Relaxed structures from a DFT study of an adlayer of SiF on Rh(100)

They can include metastable forms and reference structures, such as a clean host or a free molecule. Learned potentials proposed many of the starting structures, and made any amorphous part.

A slab (F13Rh80Si13), relaxed in rev-vdW-DF2 with the first 48 atoms held:
106
Lattice="10.7803 0 0 0 10.7803 0 0 0 25" pbc="T T F"
Rh 0 0 6
Rh 2.695 0 6
Rh 5.39 0 6
Rh 8.085 0 6
Rh 0 2.695 6
Rh 2.695 2.695 6
Rh 5.39 2.695 6
Rh 8.085 2.695 6
Rh 0 5.39 6
Rh 2.695 5.39 6
Rh 5.39 5.39 6
Rh 8.085 5.39 6
Rh 0 8.085 6
Rh 2.695 8.085 6
Rh 5.39 8.085 6
Rh 8.085 8.085 6
Rh 1.347 1.347 7.906
Rh 4.043 1.347 7.906
Rh 6.738 1.347 7.906
Rh 9.433 1.347 7.906
Rh 1.347 4.043 7.906
Rh 4.043 4.043 7.906
Rh 6.738 4.043 7.906
Rh 9.433 4.043 7.906
Rh 1.347 6.738 7.906
Rh 4.043 6.738 7.906
Rh 6.738 6.738 7.906
Rh 9.433 6.738 7.906
Rh 1.347 9.433 7.906
Rh 4.043 9.433 7.906
Rh 6.738 9.433 7.906
Rh 9.433 9.433 7.906
Rh 0 0 9.811
Rh 2.695 0 9.811
Rh 5.39 0 9.811
Rh 8.085 0 9.811
Rh 0 2.695 9.811
Rh 2.695 2.695 9.811
Rh 5.39 2.695 9.811
Rh 8.085 2.695 9.811
Rh 0 5.39 9.811
Rh 2.695 5.39 9.811
Rh 5.39 5.39 9.811
Rh 8.085 5.39 9.811
Rh 0 8.085 9.811
Rh 2.695 8.085 9.811
Rh 5.39 8.085 9.811
Rh 8.085 8.085 9.811
Rh 1.348 1.348 11.681
Rh 4.046 1.348 11.709
Rh 6.738 1.348 11.682
Rh 9.429 1.348 11.709
Rh 4.037 4.044 11.7
Rh 6.738 4.039 11.693
Rh 9.438 4.045 11.7
Rh 1.348 4.056 11.715
Rh 1.347 6.738 11.728
Rh 4.027 6.738 11.705
Rh 6.738 6.738 11.709
Rh 9.449 6.738 11.705
Rh 1.347 9.42 11.716
Rh 4.037 9.431 11.699
Rh 6.737 9.437 11.693
Rh 9.438 9.432 11.699
Rh 2.706 0.025 13.703
Rh 5.398 0.023 13.718
Rh 8.076 0.022 13.717
Rh 10.768 0.027 13.705
Rh 2.707 2.668 13.704
Rh 5.399 2.671 13.716
Rh 8.077 2.67 13.717
Rh 10.77 2.669 13.702
Rh 5.392 5.389 13.689
Rh 8.084 5.39 13.69
Rh 5.391 8.083 13.688
Rh 8.084 8.084 13.687
Rh 2.724 5.395 13.861
Rh 10.751 5.395 13.861
Rh 2.724 8.079 13.861
Rh 10.751 8.078 13.861
Si 1.348 1.348 15.096
Si 6.738 1.348 15.122
Si 4.067 3.868 15.115
Si 9.409 3.868 15.116
Si 1.348 3.986 15.095
Si 6.738 4.158 15.069
Si 6.737 9.317 15.067
Si 1.347 9.49 15.094
Si 4.066 9.609 15.118
Si 9.409 9.608 15.118
Si 1.348 6.738 15.197
Si 4.264 6.738 15.159
Si 9.212 6.738 15.159
F 1.348 1.349 16.694
F 6.738 1.348 16.718
F 4.067 3.841 16.71
F 9.409 3.84 16.711
F 1.348 4.003 16.692
F 6.738 4.222 16.666
F 6.738 9.251 16.663
F 1.347 9.474 16.691
F 4.066 9.634 16.713
F 9.408 9.633 16.713
F 1.348 6.739 16.789
F 4.311 6.739 16.752
F 9.165 6.739 16.752

A slab (F13Rh80Si13), relaxed in rev-vdW-DF2 with the first 48 atoms held:
106
Lattice="10.7803 0 0 0 10.7803 0 0 0 25" pbc="T T F"
Rh 0 0 6
Rh 2.695 0 6
Rh 5.39 0 6
Rh 8.085 0 6
Rh 0 2.695 6
Rh 2.695 2.695 6
Rh 5.39 2.695 6
Rh 8.085 2.695 6
Rh 0 5.39 6
Rh 2.695 5.39 6
Rh 5.39 5.39 6
Rh 8.085 5.39 6
Rh 0 8.085 6
Rh 2.695 8.085 6
Rh 5.39 8.085 6
Rh 8.085 8.085 6
Rh 1.347 1.347 7.906
Rh 4.043 1.347 7.906
Rh 6.738 1.347 7.906
Rh 9.433 1.347 7.906
Rh 1.347 4.043 7.906
Rh 4.043 4.043 7.906
Rh 6.738 4.043 7.906
Rh 9.433 4.043 7.906
Rh 1.347 6.738 7.906
Rh 4.043 6.738 7.906
Rh 6.738 6.738 7.906
Rh 9.433 6.738 7.906
Rh 1.347 9.433 7.906
Rh 4.043 9.433 7.906
Rh 6.738 9.433 7.906
Rh 9.433 9.433 7.906
Rh 0 0 9.811
Rh 2.695 0 9.811
Rh 5.39 0 9.811
Rh 8.085 0 9.811
Rh 0 2.695 9.811
Rh 2.695 2.695 9.811
Rh 5.39 2.695 9.811
Rh 8.085 2.695 9.811
Rh 0 5.39 9.811
Rh 2.695 5.39 9.811
Rh 5.39 5.39 9.811
Rh 8.085 5.39 9.811
Rh 0 8.085 9.811
Rh 2.695 8.085 9.811
Rh 5.39 8.085 9.811
Rh 8.085 8.085 9.811
Rh 1.348 1.348 11.706
Rh 4.05 1.347 11.684
Rh 6.738 1.348 11.712
Rh 9.426 1.348 11.684
Rh 4.04 4.045 11.71
Rh 6.738 4.036 11.684
Rh 9.435 4.045 11.71
Rh 1.348 4.055 11.707
Rh 1.348 6.738 11.724
Rh 4.03 6.738 11.707
Rh 6.738 6.738 11.706
Rh 9.445 6.738 11.707
Rh 1.348 9.42 11.707
Rh 4.04 9.43 11.71
Rh 6.738 9.44 11.684
Rh 9.435 9.43 11.71
Rh 0.004 0.027 13.697
Rh 2.693 0.026 13.697
Rh 5.418 0.028 13.734
Rh 8.058 0.028 13.734
Rh 0.003 2.669 13.697
Rh 2.693 2.669 13.697
Rh 5.418 2.667 13.734
Rh 8.058 2.667 13.735
Rh 5.417 5.393 13.697
Rh 8.059 5.393 13.698
Rh 5.417 8.082 13.698
Rh 8.059 8.082 13.698
Rh 0.007 5.397 13.857
Rh 2.689 5.397 13.857
Rh 0.007 8.079 13.857
Rh 2.689 8.079 13.857
Si 4.043 1.347 15.106
Si 9.433 1.348 15.106
Si 1.348 3.835 15.138
Si 4.077 4.009 15.065
Si 6.738 4.043 15.106
Si 9.4 4.009 15.064
Si 4.251 6.738 15.138
Si 9.226 6.738 15.138
Si 6.738 9.434 15.106
Si 4.077 9.466 15.065
Si 9.4 9.466 15.064
Si 1.348 9.641 15.138
Si 1.349 6.738 15.228
F 3.998 1.347 16.702
F 9.479 1.347 16.702
F 1.348 3.793 16.731
F 4.054 4.032 16.663
F 9.423 4.032 16.663
F 6.738 4.088 16.702
F 4.293 6.737 16.731
F 9.185 6.737 16.731
F 4.054 9.444 16.663
F 6.738 9.389 16.702
F 9.423 9.443 16.663
F 1.348 9.683 16.731
F 1.349 6.737 16.82

A slab (F14Rh80Si14), relaxed in rev-vdW-DF2 with the first 48 atoms held:
108
Lattice="10.7803 0 0 0 10.7803 0 0 0 25" pbc="T T F"
Rh 0 0 6
Rh 2.695 0 6
Rh 5.39 0 6
Rh 8.085 0 6
Rh 0 2.695 6
Rh 2.695 2.695 6
Rh 5.39 2.695 6
Rh 8.085 2.695 6
Rh 0 5.39 6
Rh 2.695 5.39 6
Rh 5.39 5.39 6
Rh 8.085 5.39 6
Rh 0 8.085 6
Rh 2.695 8.085 6
Rh 5.39 8.085 6
Rh 8.085 8.085 6
Rh 1.347 1.347 7.906
Rh 4.043 1.347 7.906
Rh 6.738 1.347 7.906
Rh 9.433 1.347 7.906
Rh 1.347 4.043 7.906
Rh 4.043 4.043 7.906
Rh 6.738 4.043 7.906
Rh 9.433 4.043 7.906
Rh 1.347 6.738 7.906
Rh 4.043 6.738 7.906
Rh 6.738 6.738 7.906
Rh 9.433 6.738 7.906
Rh 1.347 9.433 7.906
Rh 4.043 9.433 7.906
Rh 6.738 9.433 7.906
Rh 9.433 9.433 7.906
Rh 0 0 9.811
Rh 2.695 0 9.811
Rh 5.39 0 9.811
Rh 8.085 0 9.811
Rh 0 2.695 9.811
Rh 2.695 2.695 9.811
Rh 5.39 2.695 9.811
Rh 8.085 2.695 9.811
Rh 0 5.39 9.811
Rh 2.695 5.39 9.811
Rh 5.39 5.39 9.811
Rh 8.085 5.39 9.811
Rh 0 8.085 9.811
Rh 2.695 8.085 9.811
Rh 5.39 8.085 9.811
Rh 8.085 8.085 9.811
Rh 1.347 1.348 11.719
Rh 4.023 1.347 11.696
Rh 6.738 1.347 11.693
Rh 9.452 1.347 11.696
Rh 1.347 4.023 11.696
Rh 4.043 4.043 11.697
Rh 9.433 4.043 11.697
Rh 6.738 4.062 11.696
Rh 1.347 6.738 11.693
Rh 4.062 6.738 11.696
Rh 6.738 6.738 11.719
Rh 9.413 6.738 11.696
Rh 4.043 9.433 11.697
Rh 6.738 9.413 11.696
Rh 9.433 9.433 11.697
Rh 1.347 9.452 11.696
Rh 5.396 0.006 13.672
Rh 8.079 0.006 13.672
Rh 5.396 2.689 13.672
Rh 8.079 2.689 13.672
Rh 0.006 5.396 13.672
Rh 2.688 5.396 13.672
Rh 0.006 8.079 13.672
Rh 2.689 8.079 13.672
Rh 0.012 0.011 13.87
Rh 2.684 0.011 13.87
Rh 0.011 2.684 13.87
Rh 2.684 2.684 13.869
Rh 5.401 5.401 13.869
Rh 8.073 5.401 13.869
Rh 5.401 8.074 13.869
Rh 8.074 8.074 13.869
Si 4.25 1.348 15.131
Si 9.226 1.347 15.131
Si 6.737 3.836 15.13
Si 4.042 4.043 15.107
Si 9.432 4.043 15.107
Si 1.347 4.249 15.13
Si 3.835 6.738 15.13
Si 9.64 6.737 15.13
Si 1.347 9.225 15.131
Si 4.043 9.433 15.108
Si 9.433 9.432 15.107
Si 6.738 9.641 15.131
Si 1.348 1.347 15.245
Si 6.737 6.738 15.244
F 4.326 1.348 16.725
F 9.149 1.347 16.725
F 6.737 3.761 16.724
F 4.042 4.043 16.705
F 9.432 4.043 16.704
F 1.347 4.327 16.724
F 3.758 6.738 16.724
F 9.716 6.737 16.724
F 1.347 9.147 16.725
F 4.042 9.433 16.705
F 9.432 9.432 16.705
F 6.737 9.716 16.725
F 1.347 1.347 16.837
F 6.737 6.738 16.836

A slab (F14Rh80Si14), relaxed in rev-vdW-DF2 with the first 48 atoms held:
108
Lattice="10.7803 0 0 0 10.7803 0 0 0 25" pbc="T T F"
Rh 0 0 6
Rh 2.695 0 6
Rh 5.39 0 6
Rh 8.085 0 6
Rh 0 2.695 6
Rh 2.695 2.695 6
Rh 5.39 2.695 6
Rh 8.085 2.695 6
Rh 0 5.39 6
Rh 2.695 5.39 6
Rh 5.39 5.39 6
Rh 8.085 5.39 6
Rh 0 8.085 6
Rh 2.695 8.085 6
Rh 5.39 8.085 6
Rh 8.085 8.085 6
Rh 1.347 1.347 7.906
Rh 4.043 1.347 7.906
Rh 6.738 1.347 7.906
Rh 9.433 1.347 7.906
Rh 1.347 4.043 7.906
Rh 4.043 4.043 7.906
Rh 6.738 4.043 7.906
Rh 9.433 4.043 7.906
Rh 1.347 6.738 7.906
Rh 4.043 6.738 7.906
Rh 6.738 6.738 7.906
Rh 9.433 6.738 7.906
Rh 1.347 9.433 7.906
Rh 4.043 9.433 7.906
Rh 6.738 9.433 7.906
Rh 9.433 9.433 7.906
Rh 0 0 9.811
Rh 2.695 0 9.811
Rh 5.39 0 9.811
Rh 8.085 0 9.811
Rh 0 2.695 9.811
Rh 2.695 2.695 9.811
Rh 5.39 2.695 9.811
Rh 8.085 2.695 9.811
Rh 0 5.39 9.811
Rh 2.695 5.39 9.811
Rh 5.39 5.39 9.811
Rh 8.085 5.39 9.811
Rh 0 8.085 9.811
Rh 2.695 8.085 9.811
Rh 5.39 8.085 9.811
Rh 8.085 8.085 9.811
Rh 1.354 1.339 11.7
Rh 4.045 1.34 11.71
Rh 9.43 1.344 11.704
Rh 6.734 1.352 11.71
Rh 1.338 4.034 11.688
Rh 4.062 4.024 11.673
Rh 6.746 4.04 11.71
Rh 9.424 4.05 11.7
Rh 4.052 6.747 11.688
Rh 6.747 6.731 11.7
Rh 9.424 6.742 11.709
Rh 1.328 6.758 11.674
Rh 1.344 9.442 11.709
Rh 4.036 9.442 11.7
Rh 6.741 9.436 11.704
Rh 9.437 9.429 11.71
Rh 2.695 5.392 13.506
Rh 0.017 2.715 13.691
Rh 2.694 2.738 13.728
Rh 0.04 5.392 13.726
Rh 5.349 5.393 13.728
Rh 2.694 8.046 13.727
Rh 5.371 8.069 13.691
Rh 0.031 0.004 13.828
Rh 5.357 0 13.829
Rh 8.084 0.002 13.786
Rh 5.36 2.726 13.832
Rh 8.086 2.729 13.828
Rh 0.028 8.059 13.83
Rh 8.082 8.056 13.828
Rh 2.694 0.002 13.867
Rh 8.084 5.393 13.867
Si 6.728 1.359 15.139
Si 9.46 1.379 15.11
Si 1.355 1.55 15.145
Si 9.631 4.053 15.143
Si 3.823 4.264 15.103
Si 1.565 6.521 15.1
Si 6.538 6.732 15.144
Si 4.033 9.236 15.143
Si 6.708 9.406 15.11
Si 9.44 9.427 15.139
Si 4.004 1.405 15.164
Si 6.682 4.082 15.163
Si 9.487 6.704 15.162
Si 1.383 9.38 15.162
F 6.745 1.342 16.733
F 9.439 1.357 16.706
F 1.33 1.576 16.74
F 9.66 4.03 16.739
F 3.773 4.315 16.697
F 1.618 6.47 16.695
F 6.513 6.756 16.74
F 4.058 9.206 16.739
F 6.729 9.428 16.706
F 9.424 9.443 16.732
F 4.032 1.398 16.758
F 6.69 4.055 16.758
F 9.482 6.731 16.756
F 1.356 9.386 16.757

A slab (F14Rh80Si14), relaxed in rev-vdW-DF2 with the first 48 atoms held:
108
Lattice="10.7803 0 0 0 10.7803 0 0 0 25" pbc="T T F"
Rh 0 0 6
Rh 2.695 0 6
Rh 5.39 0 6
Rh 8.085 0 6
Rh 0 2.695 6
Rh 2.695 2.695 6
Rh 5.39 2.695 6
Rh 8.085 2.695 6
Rh 0 5.39 6
Rh 2.695 5.39 6
Rh 5.39 5.39 6
Rh 8.085 5.39 6
Rh 0 8.085 6
Rh 2.695 8.085 6
Rh 5.39 8.085 6
Rh 8.085 8.085 6
Rh 1.347 1.347 7.906
Rh 4.043 1.347 7.906
Rh 6.738 1.347 7.906
Rh 9.433 1.347 7.906
Rh 1.347 4.043 7.906
Rh 4.043 4.043 7.906
Rh 6.738 4.043 7.906
Rh 9.433 4.043 7.906
Rh 1.347 6.738 7.906
Rh 4.043 6.738 7.906
Rh 6.738 6.738 7.906
Rh 9.433 6.738 7.906
Rh 1.347 9.433 7.906
Rh 4.043 9.433 7.906
Rh 6.738 9.433 7.906
Rh 9.433 9.433 7.906
Rh 0 0 9.811
Rh 2.695 0 9.811
Rh 5.39 0 9.811
Rh 8.085 0 9.811
Rh 0 2.695 9.811
Rh 2.695 2.695 9.811
Rh 5.39 2.695 9.811
Rh 8.085 2.695 9.811
Rh 0 5.39 9.811
Rh 2.695 5.39 9.811
Rh 5.39 5.39 9.811
Rh 8.085 5.39 9.811
Rh 0 8.085 9.811
Rh 2.695 8.085 9.811
Rh 5.39 8.085 9.811
Rh 8.085 8.085 9.811
Rh 1.347 1.347 11.712
Rh 4.043 1.347 11.713
Rh 6.738 1.347 11.712
Rh 9.433 1.347 11.713
Rh 1.347 4.035 11.696
Rh 4.043 4.034 11.702
Rh 6.738 4.035 11.696
Rh 9.433 4.034 11.702
Rh 1.347 6.738 11.697
Rh 4.043 6.738 11.671
Rh 6.738 6.738 11.697
Rh 9.433 6.738 11.671
Rh 1.347 9.44 11.696
Rh 4.043 9.442 11.702
Rh 6.738 9.44 11.696
Rh 9.433 9.442 11.702
Rh 0.007 5.425 13.704
Rh 2.687 5.425 13.704
Rh 5.398 5.425 13.704
Rh 8.078 5.425 13.704
Rh 0.008 8.051 13.704
Rh 2.687 8.051 13.704
Rh 5.398 8.051 13.704
Rh 8.078 8.051 13.704
Rh 0.016 2.712 13.825
Rh 2.679 2.712 13.825
Rh 5.406 2.712 13.825
Rh 8.069 2.712 13.825
Rh 0.016 10.763 13.825
Rh 2.679 10.763 13.825
Rh 5.406 10.763 13.825
Rh 8.069 10.763 13.825
Si 4.043 1.347 15.144
Si 9.433 1.347 15.144
Si 4.043 4.11 15.089
Si 9.433 4.11 15.089
Si 1.347 4.263 15.141
Si 6.737 4.263 15.141
Si 4.042 6.738 15.101
Si 9.433 6.738 15.101
Si 1.347 9.212 15.141
Si 6.737 9.212 15.141
Si 4.043 9.365 15.089
Si 9.433 9.365 15.089
Si 1.347 1.347 15.18
Si 6.737 1.347 15.18
F 4.042 1.347 16.738
F 9.433 1.347 16.738
F 4.042 4.068 16.686
F 9.433 4.068 16.686
F 1.347 4.278 16.735
F 6.737 4.278 16.735
F 4.042 6.738 16.7
F 9.432 6.737 16.7
F 1.347 9.197 16.735
F 6.737 9.197 16.735
F 4.042 9.407 16.686
F 9.433 9.407 16.686
F 1.347 1.347 16.773
F 6.737 1.347 16.773

A slab (F14Rh80Si14), relaxed in rev-vdW-DF2 with the first 48 atoms held:
108
Lattice="10.7803 0 0 0 10.7803 0 0 0 25" pbc="T T F"
Rh 0 0 6
Rh 2.695 0 6
Rh 5.39 0 6
Rh 8.085 0 6
Rh 0 2.695 6
Rh 2.695 2.695 6
Rh 5.39 2.695 6
Rh 8.085 2.695 6
Rh 0 5.39 6
Rh 2.695 5.39 6
Rh 5.39 5.39 6
Rh 8.085 5.39 6
Rh 0 8.085 6
Rh 2.695 8.085 6
Rh 5.39 8.085 6
Rh 8.085 8.085 6
Rh 1.347 1.347 7.906
Rh 4.043 1.347 7.906
Rh 6.738 1.347 7.906
Rh 9.433 1.347 7.906
Rh 1.347 4.043 7.906
Rh 4.043 4.043 7.906
Rh 6.738 4.043 7.906
Rh 9.433 4.043 7.906
Rh 1.347 6.738 7.906
Rh 4.043 6.738 7.906
Rh 6.738 6.738 7.906
Rh 9.433 6.738 7.906
Rh 1.347 9.433 7.906
Rh 4.043 9.433 7.906
Rh 6.738 9.433 7.906
Rh 9.433 9.433 7.906
Rh 0 0 9.811
Rh 2.695 0 9.811
Rh 5.39 0 9.811
Rh 8.085 0 9.811
Rh 0 2.695 9.811
Rh 2.695 2.695 9.811
Rh 5.39 2.695 9.811
Rh 8.085 2.695 9.811
Rh 0 5.39 9.811
Rh 2.695 5.39 9.811
Rh 5.39 5.39 9.811
Rh 8.085 5.39 9.811
Rh 0 8.085 9.811
Rh 2.695 8.085 9.811
Rh 5.39 8.085 9.811
Rh 8.085 8.085 9.811
Rh 6.738 1.338 11.71
Rh 1.348 1.362 11.687
Rh 4.047 1.351 11.7
Rh 9.429 1.351 11.7
Rh 1.348 4.029 11.687
Rh 4.047 4.039 11.7
Rh 9.429 4.039 11.7
Rh 6.738 4.052 11.71
Rh 1.348 6.726 11.672
Rh 4.059 6.741 11.702
Rh 6.738 6.748 11.723
Rh 9.417 6.741 11.702
Rh 1.348 9.444 11.672
Rh 4.059 9.43 11.702
Rh 6.738 9.422 11.723
Rh 9.417 9.43 11.702
Rh 0.058 8.085 13.597
Rh 2.637 8.085 13.597
Rh 0.023 5.403 13.686
Rh 2.673 5.403 13.686
Rh 0.023 10.768 13.686
Rh 2.673 10.768 13.686
Rh 0.031 2.695 13.843
Rh 2.664 2.695 13.843
Rh 5.381 2.695 13.786
Rh 8.095 2.695 13.786
Rh 5.373 5.43 13.834
Rh 8.103 5.43 13.834
Rh 5.373 10.741 13.834
Rh 8.103 10.741 13.834
Rh 5.35 8.085 13.902
Rh 8.126 8.085 13.902
Si 1.348 1.173 15.143
Si 4.014 1.315 15.118
Si 6.738 1.338 15.129
Si 9.462 1.315 15.118
Si 4.014 4.076 15.118
Si 6.738 4.053 15.129
Si 9.462 4.076 15.118
Si 1.348 4.217 15.143
Si 3.763 6.782 15.128
Si 9.713 6.782 15.129
Si 3.762 9.388 15.128
Si 9.713 9.389 15.129
Si 6.738 6.748 15.215
Si 6.737 9.423 15.215
F 1.348 1.135 16.737
F 4.035 1.335 16.713
F 9.441 1.335 16.713
F 6.738 1.366 16.724
F 6.738 4.025 16.724
F 4.035 4.056 16.713
F 9.441 4.056 16.713
F 1.348 4.251 16.737
F 3.726 6.733 16.725
F 9.75 6.733 16.725
F 3.725 9.438 16.725
F 9.746 9.438 16.725
F 6.738 6.715 16.808
F 6.735 9.455 16.808

A slab (F16Rh80Si16), relaxed in rev-vdW-DF2 with the first 48 atoms held:
112
Lattice="10.7803 0 0 0 10.7803 0 0 0 25" pbc="T T F"
Rh 0 0 6
Rh 2.695 0 6
Rh 5.39 0 6
Rh 8.085 0 6
Rh 0 2.695 6
Rh 2.695 2.695 6
Rh 5.39 2.695 6
Rh 8.085 2.695 6
Rh 0 5.39 6
Rh 2.695 5.39 6
Rh 5.39 5.39 6
Rh 8.085 5.39 6
Rh 0 8.085 6
Rh 2.695 8.085 6
Rh 5.39 8.085 6
Rh 8.085 8.085 6
Rh 1.347 1.347 7.906
Rh 4.043 1.347 7.906
Rh 6.738 1.347 7.906
Rh 9.433 1.347 7.906
Rh 1.347 4.043 7.906
Rh 4.043 4.043 7.906
Rh 6.738 4.043 7.906
Rh 9.433 4.043 7.906
Rh 1.347 6.738 7.906
Rh 4.043 6.738 7.906
Rh 6.738 6.738 7.906
Rh 9.433 6.738 7.906
Rh 1.347 9.433 7.906
Rh 4.043 9.433 7.906
Rh 6.738 9.433 7.906
Rh 9.433 9.433 7.906
Rh 0 0 9.811
Rh 2.695 0 9.811
Rh 5.39 0 9.811
Rh 8.085 0 9.811
Rh 0 2.695 9.811
Rh 2.695 2.695 9.811
Rh 5.39 2.695 9.811
Rh 8.085 2.695 9.811
Rh 0 5.39 9.811
Rh 2.695 5.39 9.811
Rh 5.39 5.39 9.811
Rh 8.085 5.39 9.811
Rh 0 8.085 9.811
Rh 2.695 8.085 9.811
Rh 5.39 8.085 9.811
Rh 8.085 8.085 9.811
Rh 1.347 1.348 11.69
Rh 4.043 1.348 11.69
Rh 6.738 1.348 11.69
Rh 9.433 1.348 11.69
Rh 1.348 4.043 11.69
Rh 4.043 4.043 11.69
Rh 6.738 4.043 11.69
Rh 9.433 4.043 11.69
Rh 1.348 6.738 11.69
Rh 4.043 6.738 11.69
Rh 6.738 6.738 11.69
Rh 9.433 6.738 11.69
Rh 1.348 9.433 11.69
Rh 4.043 9.433 11.69
Rh 6.738 9.433 11.69
Rh 9.433 9.433 11.69
Rh 0 -0.001 13.804
Rh 2.695 -0.001 13.805
Rh 5.391 -0.001 13.804
Rh 8.085 -0.001 13.803
Rh 0 2.694 13.803
Rh 2.695 2.695 13.804
Rh 5.391 2.694 13.805
Rh 8.086 2.694 13.804
Rh 0 5.389 13.804
Rh 2.695 5.389 13.803
Rh 5.39 5.39 13.804
Rh 8.085 5.389 13.805
Rh 0 8.084 13.805
Rh 2.695 8.084 13.804
Rh 5.39 8.085 13.803
Rh 8.085 8.085 13.804
Si 1.348 1.349 15.147
Si 4.043 1.349 15.147
Si 6.738 1.348 15.147
Si 9.433 1.349 15.147
Si 1.348 4.044 15.147
Si 4.043 4.044 15.147
Si 6.738 4.043 15.147
Si 9.433 4.043 15.147
Si 1.348 6.739 15.147
Si 4.043 6.739 15.147
Si 6.738 6.739 15.147
Si 9.433 6.739 15.147
Si 1.348 9.434 15.147
Si 4.043 9.434 15.147
Si 6.738 9.434 15.147
Si 9.433 9.434 15.147
F 1.348 1.348 16.742
F 4.043 1.348 16.742
F 6.739 1.347 16.742
F 9.433 1.348 16.742
F 1.348 4.043 16.742
F 4.043 4.043 16.742
F 6.738 4.043 16.743
F 9.434 4.043 16.742
F 1.349 6.738 16.742
F 4.043 6.738 16.742
F 6.738 6.739 16.742
F 9.433 6.738 16.743
F 1.348 9.433 16.742
F 4.044 9.433 16.742
F 6.738 9.433 16.742
F 9.433 9.434 16.742

A slab (F16Rh80Si16), relaxed in rev-vdW-DF2 with the first 48 atoms held:
112
Lattice="10.7803 0 0 0 10.7803 0 0 0 25" pbc="T T F"
Rh 0 0 6
Rh 2.695 0 6
Rh 5.39 0 6
Rh 8.085 0 6
Rh 0 2.695 6
Rh 2.695 2.695 6
Rh 5.39 2.695 6
Rh 8.085 2.695 6
Rh 0 5.39 6
Rh 2.695 5.39 6
Rh 5.39 5.39 6
Rh 8.085 5.39 6
Rh 0 8.085 6
Rh 2.695 8.085 6
Rh 5.39 8.085 6
Rh 8.085 8.085 6
Rh 1.347 1.347 7.906
Rh 4.043 1.347 7.906
Rh 6.738 1.347 7.906
Rh 9.433 1.347 7.906
Rh 1.347 4.043 7.906
Rh 4.043 4.043 7.906
Rh 6.738 4.043 7.906
Rh 9.433 4.043 7.906
Rh 1.347 6.738 7.906
Rh 4.043 6.738 7.906
Rh 6.738 6.738 7.906
Rh 9.433 6.738 7.906
Rh 1.347 9.433 7.906
Rh 4.043 9.433 7.906
Rh 6.738 9.433 7.906
Rh 9.433 9.433 7.906
Rh 0 0 9.811
Rh 2.695 0 9.811
Rh 5.39 0 9.811
Rh 8.085 0 9.811
Rh 0 2.695 9.811
Rh 2.695 2.695 9.811
Rh 5.39 2.695 9.811
Rh 8.085 2.695 9.811
Rh 0 5.39 9.811
Rh 2.695 5.39 9.811
Rh 5.39 5.39 9.811
Rh 8.085 5.39 9.811
Rh 0 8.085 9.811
Rh 2.695 8.085 9.811
Rh 5.39 8.085 9.811
Rh 8.085 8.085 9.811
Rh 1.348 1.347 11.705
Rh 4.043 1.348 11.693
Rh 6.737 1.348 11.706
Rh 9.432 1.348 11.692
Rh 1.348 4.038 11.699
Rh 4.043 4.046 11.687
Rh 6.737 4.039 11.699
Rh 9.433 4.046 11.686
Rh 1.347 6.737 11.695
Rh 4.042 6.738 11.693
Rh 6.738 6.737 11.695
Rh 9.432 6.737 11.693
Rh 1.348 9.437 11.7
Rh 4.042 9.43 11.687
Rh 6.738 9.438 11.7
Rh 9.433 9.429 11.687
Rh 2.719 0.038 13.748
Rh 5.367 0.038 13.746
Rh 8.109 0.039 13.747
Rh 10.758 0.036 13.744
Rh 2.719 2.657 13.745
Rh 5.367 2.657 13.748
Rh 8.108 2.659 13.745
Rh 10.756 2.656 13.745
Rh 2.699 5.38 13.799
Rh 5.387 5.38 13.8
Rh 8.089 5.38 13.799
Rh 10.776 5.379 13.798
Rh 2.699 8.096 13.8
Rh 5.387 8.096 13.799
Rh 8.089 8.096 13.799
Rh 10.777 8.095 13.8
Si 4.042 3.949 15.111
Si 9.433 3.948 15.11
Si 1.347 3.951 15.074
Si 6.738 3.953 15.077
Si 1.347 6.736 15.138
Si 4.043 6.738 15.145
Si 6.737 6.738 15.137
Si 9.433 6.738 15.145
Si 1.348 9.522 15.076
Si 4.043 9.528 15.111
Si 6.739 9.523 15.076
Si 9.433 9.528 15.111
Si 0.25 1.345 15.659
Si 2.444 1.349 15.662
Si 5.641 1.346 15.662
Si 7.835 1.351 15.661
F 1.345 3.98 16.681
F 4.043 3.978 16.71
F 6.738 3.985 16.684
F 9.433 3.978 16.709
F 1.347 6.736 16.732
F 4.042 6.738 16.739
F 6.739 6.738 16.731
F 9.433 6.737 16.738
F 1.348 9.491 16.683
F 4.041 9.498 16.71
F 6.741 9.494 16.683
F 9.434 9.497 16.709
F 2.902 1.346 17.188
F 10.572 1.331 17.184
F 5.181 1.35 17.187
F 8.292 1.365 17.186
